Calculated properties

Q: What does r2SCAN with half a core hole give for a hydroxyl's O at interstitial H (charge +1) in amorphous gallium-zinc oxide (2:1 Ga:Zn) (remark: such values missed their lab check; a learned potential made the glass; some sites include a lasting rearrangement of the glass)?
A: The mean O K-edge absorption onset over 32 sites (cross-section threshold 0.25 Mb, 1 eV broadening, calibrated to the measured ZnO peak) is 534.16 eV, the 32-site minimum of the O K-shell photoabsorption threshold E_th (0.25 Mb crossing, 1 eV smearing, calibrated to the experimental ZnO peak position) is 533.42 eV, the O K-edge onset (σ = 0.25 Mb, 1 eV broadening, calibrated to expt. ZnO peak, max. of 32 sites) is 534.89 eV, the standard deviation (1σ) of the O K-edge absorption onset over 32 sites is 0.36 eV, the photon energy at which the O K-edge absorption cross-section rises to 0.25 Mb (mean of the 12 sites where the absorber is bonded to 2 Ga, 1 eV broadening, calibrated on the experimental ZnO peak) is 534.23 eV and the site-averaged oxygen K-edge X-ray absorption onset for the 10 atoms bound to 1 gallium and 1 zinc (taken at 0.25 Mb after 1 eV broadening and calibration to the experimental peak of ZnO) is 534.01 eV.

Q: What does DD-r2SCAN give for the germanium-titanium pair (GeAl–TiAl) in w-aluminum nitride (in its lowest form at each charge) (remark: not checked against measurements)?
A: The charge-state +1 relaxation volume, Fermi level pinned to the valence band edge is 5.2 Å3, the relaxation volume in charge state +1 with the Fermi level at the conduction band minimum is 12.3 Å3, the biaxial strain coefficient of the formation energy ((001) plane, tensile strain positive) in charge state +1, Fermi energy at the valence-band maximum is -45 meV/%, the strain sensitivity of the defect formation energy under [100] uniaxial tensile stress, signed minimum over orientations (q = +1, Fermi level at VBM) is -29 meV/% and the strain coefficient of the formation energy (tension positive) for uniaxial loading along [100] with free lateral relaxation, most positive over orientations, charge +1, Fermi level at E_V is -10 meV/%.

Task: estimate the DD-PBE0 + transition-state theory with r2SCAN prefactors result for V_O containing one H in amorphous In_3Sn_1Zn_2O_x (mean over sites) (remark: a learned potential made the glass; not checked against measurements; only 6 of 12 sites gave a value; in r2SCAN it would probably ionise first at some sites).
Answer: log₁₀ Γ (Γ in s⁻¹), minimum-barrier H hop between metal sites, charge +1, T = 100 °C -4.2, log₁₀ Γ (Γ in s⁻¹), minimum-barrier H hop between metal sites, charge +1, T = 250 °C 0.8 and log₁₀ Γ (Γ in s⁻¹), minimum-barrier H hop between metal sites, charge +1, T = 400 °C 3.5

Q: What does DD-r2SCAN give for Zr on Ga's site next to a vacancy of O in beta-Ga2O3 (C2/m) (on the Ga site with 6 O neighbours at a mean 2.00 Å and the O site with 3 Ga neighbours at a mean 1.87 Å, net spin 1 μB at charge +2 and 0 μB at charge +1, in a metastable form at charge +2) (remark: one charge is never the lowest (negative U); the pair isn't bound at some charges; such values missed their lab check)?
A: The reorganisation energy λ for q = +2, starting at the q = +1 equilibrium geometry is 1.41 eV, the S (q = +2, from the q = +1 geometry) is 51, the effective mode energy in charge state +2, one-dimensional +2/+1 configuration coordinate is 24 meV, the reorganisation energy λ for q = +1, starting at the q = +2 equilibrium geometry is 1.56 eV, the S (q = +1, from the q = +2 geometry) is 46 and the effective mode energy in charge state +1, one-dimensional +2/+1 configuration coordinate is 30 meV.

Q: What does one-shot HSE06 on r2SCAN+rVV10 orbitals and geometries give for an unsupported 8-cation-layer Hf0.5Zr0.5O2 (011) slab cleaved from the antipolar Pbca phase (indexed on a 10.0 × 5.2 × 5.1 Å cell, Hf and Zr in alternate planes, with 6 H2O taken up on each face per 73 Å² cell) (remark: this method missed its lab check; some molecules are loosely bound and turn easily; sensitive to the arrangement of H; the k-mesh can miss a band edge)?
A: The IP (bulk VBM, higher-vacuum-level side) is 6.88 eV and the E_vac − E_VBM(bulk) on the side with the lower vacuum level is 6.76 eV.

Task: estimate the r2SCAN-D4//ωB97X-D3(BJ) result for the gas-phase reaction between Ta(CH3)3Cl2 and GeH2 yielding the insertion product Ta(GeH2CH3)(CH3)2Cl2 (remark: the same calculation in ωB97M-V missed its lab check on activation energies; part of the path wasn't followed, so the barrier may be higher).
Answer: enthalpy barrier at 298 K for the singlet channel relative to the free reactants -16.5 kJ mol⁻¹

Task: estimate the rev-vdW-DF2 result for the dissociation step Al(CH2CHCH2)(N(CH3)2)(ad) → Al(CH2CHCH2)(ad) + N(CH3)2(ad) on the Al-terminated NiAl(100) slab (remark: this method puts whole depositions too far uphill).
Answer: reaction energy with each species adsorbed separately -0.02 eV

Task: estimate the HISS result for hydrogen interstitial defect in amorphous In-Sn-Zn oxide of metal composition In:Sn:Zn = 4:1:1 (remark: a learned potential made the glass; not checked against measurements).
Answer: standard deviation over sites of the lowest single-hop barrier for proton transfer to another O, charge +1 0.24 eV

Q: What does r²SCAN give for Tc on Zr's site in monoclinic ZrO2 (P21/c) (net spin 0 μB at charge +3 and 1 μB at charge +2) (remark: the host itself traps this carrier about as well; this method missed its lab check)?
A: The ε(+3/+2) − E_v is 0.24 eV and the E_c − ε(+3/+2) is 3.91 eV.

Q: What does PBEsol give for an adsorbed Os monomer on fully Cl-capped Si(111) (one Cl per topmost Si) (remark: the same calculation in r2SCAN+rVV10 missed its lab check on barriers; a lower site was missed; the adatom is only metastable, as it can enter the surface; the adatom is metastable, as it's lower once it enters or rearranges the surface; it may sink or react before it hops; it lies within the top layers, so is no ordinary adatom)?
A: The ΔE_hop, easy direction is 1.286 eV.

Q: What does r2SCAN+rVV10 give for Pca2₁ HfO2:N (3.12% anion-site substitution, 1.56% of O sites vacant for charge compensation) (clamped to the polar phase's (111) plane at 0% biaxial strain, in its own lowest orientation, Hf32O61N2 cell)?
A: The average Bader charge per Hf atom is 2.71 e, the average Bader charge per O atom is -1.37 e and the average Bader charge per N atom is -1.74 e.

Q: What does ωB97X-D3(BJ) give for the entrance complex for the Al(CH3CH)(C2H5)2 + CHF3 abstraction channel of the gas-phase Al(C2H5)3 + CF3 reaction (doublet)?
A: The ΔS(298 K, 1 bar) relative to separated reactants is -152.3 J/(mol K), the Al–C bond length (additional bond between the reactants) is 2.04 angstrom, the Al-C MBO (additional reactant–reactant bond) is 0.84, the net Hirshfeld charge on the first reactant moiety is 0.29 e and the summed atomic spin populations Σρ_spin of the reactant 1 fragment is 0.98.

Q: What does ωB97M-V//ωB97X-D3(BJ) give for the gas-phase silylation reaction CuI + Si2Cl6 → Cu(SiCl3) + SiCl3I (remark: not checked against measurements)?
A: The Δ_rH(298 K) is 20.5 kJ mol⁻¹, the Gibbs free energy of reaction at 100 °C and 1 bar is 11.7 kJ mol⁻¹, the Gibbs free energy of reaction at 200 °C and 1 bar is 8.6 kJ mol⁻¹, the Gibbs free energy of reaction at 300 °C and 1 bar is 5.5 kJ mol⁻¹ and the Gibbs free energy of reaction at 400 °C and 1 bar is 2.3 kJ mol⁻¹.

Task: estimate the r²SCAN result for an O atom (bonded to 2 In and 1 Ga; 2.48 Å from the defect) at an O vacancy holding one H (charge -1; as H on metal; the missing O was bonded to 3 In and 1 Ga; nearest metals In at 1.6 Å, Ga at 1.7 Å, In at 2.4 Å, In at 2.4 Å and Ga at 3.6 Å) in amorphous In-Ga oxide (In:Ga = 1:1) (remark: such values missed their lab check; a learned potential made the glass; metals trap two of the electrons, and in HSE06 such forms are almost never as stable as charge +1).
Answer: ¹⁷O quadrupole coupling C_Q (eQV_zz/h) 5.61 MHz and asymmetry η_Q of the quadrupole coupling tensor 0.61

Task: estimate the r2SCAN+rVV10 result for the reaction Si-C + HCl → Si-Cl + H-C of one molecule with one Si-C bond in a-SiCN:H with 21 at.% H (modeled as Si46N32C26H28) (at one 1.94 Å bond picked for a low transition state, with the attacked Si bonded to 2 N and 2 C, and the leaving C to 4 Si at angles of 85°, 91° and 134° to the bond, at the transition state) (remark: the glass is a bond-switching model; the highest of 2 saddles; a higher saddle may lie on the way).
Answer: imaginary-mode wavenumber with the rest of the host held rigid 1049 cm-1, internuclear distance r between the attacked silicon and the leaving carbon 2.05 angstrom, separation between the Si under attack and the incoming molecule's Cl 3.20 angstrom, distance between the attacking molecule's chlorine and the transferring hydrogen 1.70 angstrom and separation between the departing carbon and the hydrogen being transferred 1.42 angstrom

Task: estimate the PBEsol result for Cl occupying an interstitial site at a ⟨100⟩ dislocation of edge character in tantalum (Im-3m, cubic) (Burgers vector ⟨100⟩, line along ⟨011⟩, glide plane (011), one defect per 9.3 Å of line).
Answer: shortest interatomic distance to Cl at the core 2.54 angstrom, net charge of Cl at the dislocation core from Löwdin population analysis 0.24 e, core-centre distance of the minimum-energy site 1.2 angstrom and excess Voronoi volume of its most stable site in the clean dislocation core 8.2 %

Q: What does PBEsol give for the band of the bend of NH bonded to three Ta (the highest in wavenumber of 3 such; 3 modes per cell) on θ-TaN(0001), with a full layer of NH in the places of the next N (0.9 nm² cell) (remark: such values missed their lab check in r2SCAN+rVV10; an idealized termination)?
A: The intensity-weighted ⟨ν̃_harm⟩ is 761 cm-1.

Task: estimate the RPBE//r2SCAN+rVV10 result for the reaction O-H* + ZrCp(NMe2)3 → O-Zr(C5H5)(NMe2)2* + HNMe2 (first ligand exchange) on m-HfO2(-111) surface with mixed hydroxylation, 2.3 bridging and 2.3 terminal OH per nm² (1.31 nm² cell) (remark: r2SCAN+rVV10 missed its lab check on barriers; no saddle was found; the barrier from the intact adsorbed state is unknown; the path ends above the lowest product, and the step's own rise may be far lower).
Answer: overall reaction barrier, maximum energy rise from any state to a subsequent state, including product desorption 0.30 eV

Task: estimate the rev-vdW-DF2 result for the reaction Hf(NH2)Cl4* → Hf(HCl)(NH)Cl3* on Hf/N-terminated HfN(100) (remark: this method puts whole depositions too far uphill).
Answer: reaction energy with each species adsorbed separately 1.79 eV

Task: estimate the HISS result for Zn replacing Al near the interface of an amorphous Al2O3 layer on amorphous InGa3Zn2O8 (0.2 Å into the amorphous InGa3Zn2O8 from interface 1, at a site bonded to 5 O) (remark: one site in one model; a metastable level in HSE06; involves a charge at which the stack's own anions bond to each other; the same calculation in HSE06 missed its lab check).
Answer: Fermi level above the amorphous InGa3Zn2O8 VBM at which charge states +1 and 0 have equal formation energy 1.92 eV

Q: What does PBEsol give for WC (P-6m2) (WC-type structure, in tension along [10-11], other stresses relaxed) (remark: not checked against measurements)?
A: The nominal tensile strain at the stress maximum is 12.5 %.

Task: estimate the r2SCAN with semicore states result for an In atom (bonded to 5 O at 2.04 to 2.32 Å) in amorphous indium gallium zinc oxide with an atomic ratio of In:Ga:Zn = 10:1:1 (defect-free, quenched sample 6) (remark: such values missed their lab check, which had only other elements; a learned potential made the glass).
Answer: C_Q(¹¹⁵In) -203 MHz

Task: estimate the LDA result for polar orthorhombic (Pca21) HfO2 with Er on 6.25% of the cation sites and compensating vacancies on 1.56% of the O sites ((001) film at +2% biaxial strain, one quasi-random Hf30Er2O63 cell, uniform polarization reversal through the tetragonal structure) (remark: not checked against measurements; the tetragonal structure is no minimum here, so the path may pass by others).
Answer: switching barrier E_b 60.6 meV per formula unit, energy of the switched state referenced to the as-built state, dopants staying on the same sites 12.8 meV per formula unit and c-axis spontaneous polarization, half the polarization change on switching 46.7 μC cm⁻²

Q: What does PBEsol ΔSCF on r2SCAN+rVV10 geometries give for a C atom (in C2H6N; bonded to 3 H and N; one of 2 alike) of the adsorbed product of the step SiMe3(NMe2) → SiMe3* + NMe2* on bare α-quartz SiO2(0001) surface closed by Si–O–Si bridges (coverage 0.70 per nm²) (remark: not checked against measurements; the product may have lower forms)?
A: The C 1s CLS (reference: C bonded to 3 H and 1 N in gaseous TMSDMA) is -0.11 eV.

Q: What does LAK on r2SCAN geometries give for F-43m InSb containing 9.0×10²⁰ cm⁻³ of S_Sb defects (6.25% of Sb sites) (periodic array of neutral dopants, at the undoped r2SCAN+rVV10 lattice, no spin-orbit coupling) (remark: not checked against measurements; the mass is rough, as the band is strongly mixed)?
A: The band velocity at E_F normalised to the undoped value after correction for band folding by the dopant array is 0.91.

Q: What does PBEsol on HSE06 geometries give for the zinc-vacancy pair (ZnAl–VAl) in α-alumina (R-3c, rhombohedral) (charge -1, spin 3/2, about C1 symmetry) (remark: the ground state is unsure)?
A: The spin population summed over all Al atoms is -0.01 electrons, the spin population summed over all O atoms is 2.93 electrons and the spin population summed over all Zn atoms is 0.08 electrons.

Q: What does PBEsol give for the band of the rock of CH3 bonded to C (mixed with the twist of CH2 bonded to C and Zn; the higher in wavenumber of 2 such; one mode per cell) at the reacting site after the step O-H* + ZnEt2 → O-ZnEt* + C2H6 on amorphous InGaZnO4 with 6.9 OH per nm² (1.2 nm² cell) (remark: not checked against measurements; one small patch, and a learned potential made the glass; the product may have lower forms; rough, from few k-points)?
A: The infrared band strength per cell, summed over the two in-plane axes is 2.9 km/mol.

Q: What does G0W0@ωB97X-D3(BJ)//ωB97X-D3(BJ) give for gaseous BCl2(Me-amd) (name: dichloro(N,N'-dimethylacetamidinato)borane)?
A: The binding energy of occupied level 13, counted from the highest, with levels of like energy grouped is 16.5 eV, the binding energy of occupied level 14, counted from the highest, with levels of like energy grouped is 17.5 eV, the binding energy of occupied level 15, counted from the highest, with levels of like energy grouped is 17.7 eV and the binding energy of occupied level 16, counted from the highest, with levels of like energy grouped is 19.0 eV.

Q: What does r2SCAN+rVV10 give for tetragonal (P42/nmc) Hf0.5Zr0.5O2 with N on 3.12% and F on 3.12% of the anion sites (stress-free, one quasi-random Hf16Zr16O60N2F2 cell) (remark: the tetragonal cell is distorted, and is tetragonal only on average)?
A: The ECN of Hf is 6.5, the mean Hf bond length is 2.130 angstrom, the ECN of Zr is 6.6, the mean Zr bond length is 2.152 angstrom, the ECN of O is 3.3 and the mean O bond length is 2.140 angstrom.

Task: estimate the r²SCAN result for an O atom (bonded to 3 Ga; 3.70 Å from the defect) at interstitial H (charge -1; as a hydroxyl; nearest metals Ga at 2.4 Å, Ga at 2.6 Å, In at 2.6 Å, Ga at 2.7 Å and In at 3.0 Å) in amorphous indium-gallium oxide (1:2 In:Ga) (remark: not checked against measurements; a learned potential made the glass; metals trap two of the electrons, and in HSE06 such forms are almost never as stable as charge +1; without the cell's charged background, about 0.2 eV higher per unit of positive charge; with the core hole its sign may differ).
Answer: initial-state O 1s core-level binding energy shift relative to the O average in the defect-free film 0.32 eV and change in the atom's initial-state O 1s binding energy on introducing the defect 0.04 eV

Q: What does RPBE//rev-vdW-DF2 give for the splitting of surface-bound HI into hydrogen and iodine adatoms on the (110) face of molybdenum already carrying 12.5 CO per square nanometer (1.12 nm² cell) (remark: the saddle is mainly another motion than the bond's breaking)?
A: The intrinsic activation energy of the surface step, from the adsorbed reactant is 2.04 eV, the E_a of the reverse step, with the products adsorbed apart as the reference is 1.68 eV and the E_TS relative to the gas-phase reactant is 2.10 eV.

Q: What does r2SCAN on r2SCAN+rVV10 geometries give for an N atom (bonded to 2 C and Sn, and to Ti of the surface) of intact adsorbed Sn(NMe2)4 on bare (100) face of TiN (coverage 0.86 per nm²) (remark: at best metastable, as a reacted form is lower)?
A: The ground-state QTAIM charge of N is -1.18 e, the q_Bader(N) with the core hole (hole charge included) is -1.16 e and the Bader electron gain ΔN of the adsorbate in response to core ionization (overestimates the transferred charge) is 0.84.